When NbOIBr2 in C2 is calculated with HSE06+D3(BJ), the formation energy is -1.52 eV per atom.
When V<sub>3</sub>W in Fm-3m is calculated with r2SCAN, the lattice constant a is 6.055 Å, the density is 10.07 g/cm³ and the mean distance to the nearest neighbour is 2.622 Å.
We ran PET-MAD-S 1.6 (machine-learned potential) on Sr2SeF2 in I4/mmm and found that its elastic constant C44 is 19.41 GPa, its Poisson's ratio (Hill average) is 0.267, its longitudinal speed of sound in a polycrystal is 4.473 km/s, its transverse speed of sound in a polycrystal is 2.522 km/s and its elastic Debye temperature is 303.9 K.
We ran LDA on K<sub>2</sub>GaScO<sub>4</sub> in P2/m and found that its calculated smallest direct gap is 3.107 eV.
We ran LAK on Ta2P3 in P-6m2 and found that its density of states within about 0.2 eV of the Fermi level is 0.617 states/eV per atom.
When Lu10CuAu in I4/mmm (+1.2% uniaxial strain along [001]) is calculated with r2SCAN, the density of states within about 0.4 eV of the Fermi level is 1.196 states/eV per atom, the energy relative to the unstrained cell is 0.903 meV/atom and the uniaxial stress, positive in tension is 0.830 GPa.
When GaAl<sub>3</sub>B<sub>2</sub>As<sub>6</sub> in P3m1 is calculated with r2SCAN, the lattice constant a is 3.814 Å, the lattice constant c is 18.85 Å, the density is 4.349 g/cm³ and the mean distance to the nearest neighbour is 2.271 Å.
When chalcopyrite CuGaTe2 in I-42d (-1.5% uniaxial strain along [110]) is calculated with PBEsol (remark: without LO-TO splitting), the highest zone-center phonon frequency is 208 cm⁻¹.
We ran PET-OMat-S (machine-learned potential) on CuAsS in P-3m1 and found that its lowest optical phonon at the zone centre (negative if imaginary) is 61.32 cm⁻¹.
When 2H-tungsten(IV) selenide (shear strain of +3% between the [11-20] and [0001] directions) is calculated with r2SCAN+D3(BJ), the mean distance to the nearest neighbour is 2.527 Å, the shortest distance from Se to its first shell of neighbours is 2.527 Å and the longest distance from Se to its first shell of neighbours is 2.530 Å.
When Cu<sub>4</sub>TaNb<sub>3</sub>O<sub>12</sub> in C2 is calculated with r2SCAN+D3(BJ), the energy of mixing from CuNbO3 and CuTaO3 in the C2/m structure is -1.819 meV/atom.
When CuAl<sub>2</sub>AsTe<sub>2</sub> in I-4m2 is calculated with r2SCAN, the volume is 25.8 Å³ per atom.